Compound & Symmetry & Case & Functional & Remark & Result \\
\hline
Bi$_{3}$Al$_{3}$W$_{2}$Se$_{13}$ & P312 & - & HSE06+D3 & - & heat of formation -0.6 eV/atom \\
TaNiP & Pnma & (012) surface, no spin & r2SCAN & - & E$_{vac}$ − E$_{F}$ 4.3 eV \\
Co$_{5}$MnAu$_{6}$O$_{12}$ & C2/m & (10-10)-oriented surface & r2SCAN & - & E$_{vac}$ − E$_{F}$ 4.9 eV \\
TiWCS$_{2}$ & P3m1 & - & r2SCAN+rVV10 & - & incompressibility 83 GPa \\
SrMgGe & Pnma & - & r2SCANh & - & calculated band-gap energy 0.6 eV \\
Zr$_{6}$C$_{5}$As$_{2}$ & P-3m1 & (0001)-oriented surface & r2SCAN & - & E$_{surf}$ 0.4 J/m^2 \\
RbAuCl$_{4}$ & C2/c & (11-1)-oriented surface & r2SCAN+rVV10 & - & E$_{surf}$ 0.2 J/m^2 \\
Mg16Se13S3 & P63/mmc & - & HSE06 & - & calculated band-gap energy 3.5 eV \\
Ag₁₆Al₇Ga₈PrSe₃₂ & P-4, no. 81 & - & HSEsol & - & mass per unit volume 5.45 g cm⁻³; energy relative to competing phases 24 meV/atom \\
Mo$_{2}$O$_{3}$ & R-3c & - & r2SCAN+U & - & calculated derivative of the energy gap with respect to ln V 2.81 eV; band gap pressure coefficient -14.4 meV per GPa; magnetic moment increase Δμ/μ under 1% tensile volumetric strain 0.57 % \\
Hg$_{2}$(BF$_{4}$)F$_{3}$ & R-3m & (0001)-oriented surface & HSE06, as a correction to r2SCAN+rVV10 & the crystal distorts in a learned potential & IP (HSE06) 10.29 eV; depth of the HSE06 conduction band edge below the vacuum level at the most stable surface 7.16 eV \\
Tl4TiRu3O14 & R-3m & - & r2SCAN & - & mean atomic volume 12 Å³/atom \\
AgCd$_{2}$AlS$_{4}$ & I-42m & - & r2SCAN & - & net spin moment 0.0 μ_B/atom \\
Bi4Te3S3 & R3m & - & HSE06+D3 & - & heat of formation -0.3 eV/atom \\
K6SeS2 & Immm & - & r2SCAN & - & mean atomic volume 35 Å³/atom \\
BaSr11Fe8O24 & C2/m & - & r2SCAN+U & - & fully quasiharmonic direction-averaged coefficient of linear thermal expansion at 300 K (r²SCAN+U) 12.5 ppm/°C; r²SCAN+U fraction of the positive part of CTE(300 K) compensated by modes with γ$_{i}$ < 0 0.00 % \\